* gaseous P(NCO)3: PBE0-D3(BJ) P-N bond distance, center to ligand 1.691 Å, q_IAO of the central P 1.09 e, q_Bader(P), central atom 2.23 e